{"formula": "KPH", "sg": "#1", "case": "+3% uniaxial strain along [100], other dimensions held", "xc": "vdW-DF2", "remark": "doubtful", "harmonic average of the effective mass of holes over crystal directions [m_e]": 2.194}
{"formula": "PbIn2Cl2Br2", "sg": "#12", "xc": "r2SCAN+rVV10", "harmonic average of the effective mass of holes over crystal directions [m_e]": 0.673}
{"formula": "Ag2PbC2O6", "sg": "#147", "case": "on the lattice of CaAg2C2O6", "xc": "SCAN", "harmonic average of the effective mass of holes over crystal directions [m_e]": 3.471}
{"formula": "NiAs-type MgTe", "sg": "P63/mmc", "xc": "MN12-L", "harmonic average of the effective mass of holes over crystal directions [m_e]": 0.410}
{"formula": "BaCsP", "sg": "#129", "xc": "r2SCAN+D4", "remark": "doubtful", "harmonic average of the effective mass of holes over crystal directions [m_e]": 1.121}
{"formula": "As4GeS8", "sg": "F-43m", "xc": "DFT-PBEsol", "harmonic average of the effective mass of holes over crystal directions [m_e]": 0.628, "G_VRH [GPa]": 9.83, "Hill-averaged Young's modulus [GPa]": 27.50, "elastic constant C11 [GPa]": 56.12, "elastic constant C12 [GPa]": 40.00}
{"formula": "Pb3Ge2SSe4", "sg": "#160", "case": "on the lattice of Pb3Sn2SSe4", "xc": "DFT-PBEsol", "harmonic average of the effective mass of holes over crystal directions [m_e]": 0.205}
{"formula": "AgK7O4", "sg": "#44", "xc": "DFT-r2SCAN", "remark": "doubtful", "harmonic average of the effective mass of holes over crystal directions [m_e]": 4.109}
{"formula": "SnH4", "sg": "I-43m", "xc": "SCAN+rVV10", "harmonic average of the effective mass of holes over crystal directions [m_e]": 0.874}
{"formula": "Ti7HfN8O4", "sg": "#44", "xc": "mTASK", "remark": "doubtful", "harmonic average of the effective mass of holes over crystal directions [m_e]": 0.664}
{"formula": "zinc-blende CdSe", "sg": "F-43m", "case": "+0.8% biaxial strain in the (110) plane", "xc": "AM05", "harmonic average of the effective mass of holes over crystal directions [m_e]": 0.158, "total energy per atom referenced to zero strain [meV per atom]": 0.843, "average in-plane stress (σxx + σyy)/2 (tensile > 0) [GPa]": 0.622, "lab value": "unstrained CdSe (P63mc): hole mass 0.6 m_e (density-of-states)"}
{"formula": "Zr2CaSrO6", "sg": "#123", "xc": "DFT-PBEsol", "remark": "doubtful", "harmonic average of the effective mass of holes over crystal directions [m_e]": 1.244}
{"formula": "SrO2 (strontium peroxide)", "sg": "#62", "case": "+1% biaxial strain in the (010) plane", "xc": "DFT-PBEsol", "remark": "doubtful", "harmonic average of the effective mass of holes over crystal directions [m_e]": 1.557}
{"formula": "HgPbSSe", "sg": "#156", "xc": "GLLB-SC", "harmonic average of the effective mass of holes over crystal directions [m_e]": 0.587}
{"formula": "GaAgCl3Br", "sg": "#1", "xc": "DFT-PBEsol", "remark": "doubtful", "harmonic average of the effective mass of holes over crystal directions [m_e]": 2.970}
{"formula": "In2SeS", "sg": "#160", "xc": "PBEsol+D3", "harmonic average of the effective mass of holes over crystal directions [m_e]": 0.137, "G_VRH [GPa]": 17.46, "Hill-averaged Young's modulus [GPa]": 44.96, "elastic constant C11 [GPa]": 72.65, "elastic constant C12 [GPa]": 26.37}
{"formula": "calcite-type indium borate", "xc": "TPSS", "harmonic average of the effective mass of holes over crystal directions [m_e]": 1.563}
{"formula": "CCl3F3Si", "sg": "#12", "case": "+2.4% uniaxial strain along [100]", "xc": "r2SCAN+D3(BJ)-ATM", "remark": "doubtful", "harmonic average of the effective mass of holes over crystal directions [m_e]": 2.869}
{"formula": "wolframite-type MgWO4", "sg": "P2/c", "xc": "DFT-HSE06", "remark": "doubtful: two programs disagree under PBEsol", "harmonic average of the effective mass of holes over crystal directions [m_e]": 2.353}
{"formula": "CdAsP", "sg": "#5", "xc": "DFT (LDA)", "remark": "doubtful", "harmonic average of the effective mass of holes over crystal directions [m_e]": 0.202}
{"formula": "rhombohedral bismuth ferrite", "case": "+6.75% shear strain between [1-100] and [0001]", "xc": "DFT-PBEsol", "remark": "doubtful", "harmonic average of the effective mass of holes over crystal directions [m_e]": 1.812}
{"formula": "Cs2Ba2STe2", "sg": "C2/m", "xc": "AK13", "harmonic average of the effective mass of holes over crystal directions [m_e]": 1.056}
{"formula": "Mg8SeTe7", "sg": "#42", "case": "-1.5% biaxial strain in the (100) plane", "xc": "WC", "harmonic average of the effective mass of holes over crystal directions [m_e]": 0.450}
{"formula": "C5H10N10S2", "sg": "#2", "xc": "HSE06+D3(BJ)", "remark": "doubtful", "harmonic average of the effective mass of holes over crystal directions [m_e]": 8.260}
{"formula": "Sn3P4", "sg": "#215", "case": "+1.6% biaxial strain in the (111) plane", "xc": "vdW-DF3-opt2", "harmonic average of the effective mass of holes over crystal directions [m_e]": 0.421, "total energy per atom referenced to zero strain [meV per atom]": 3.913, "average in-plane stress (σxx + σyy)/2 (tensile > 0) [GPa]": 1.570}
{"formula": "SrClI", "sg": "C2/m", "xc": "DFT (LDA)", "remark": "doubtful", "harmonic average of the effective mass of holes over crystal directions [m_e]": 1.486}
{"formula": "Mg4HgSe2Te3", "sg": "#160", "xc": "DFT-PBEsol", "harmonic average of the effective mass of holes over crystal directions [m_e]": 0.229}
{"formula": "C4H6N4O3S2", "sg": "#2", "xc": "r2SCAN+D3(BJ)", "remark": "doubtful", "harmonic average of the effective mass of holes over crystal directions [m_e]": 6.071}
{"formula": "PtRbCsC2", "sg": "#156", "xc": "DFT (LDA)", "harmonic average of the effective mass of holes over crystal directions [m_e]": 0.342}
{"formula": "rhombohedral selenium", "sg": "#148", "case": "at 3 GPa", "xc": "vdW-DF3-opt2", "harmonic average of the effective mass of holes over crystal directions [m_e]": 0.224, "lab value": "Se (trigonal, P3121) at ambient pressure: hole mass 1.4 m_e (density-of-states)"}
{"formula": "Al6Te2Se3S", "sg": "P3m1", "xc": "TM", "harmonic average of the effective mass of holes over crystal directions [m_e]": 0.341}
{"formula": "ZrSe2O6", "sg": "#164", "case": "+1.5% biaxial strain in the (0001) plane", "xc": "rev-vdW-DF2", "harmonic average of the effective mass of holes over crystal directions [m_e]": 2.173, "total energy per atom referenced to zero strain [meV per atom]": 3.690, "average in-plane stress (σxx + σyy)/2 (tensile > 0) [GPa]": 2.553}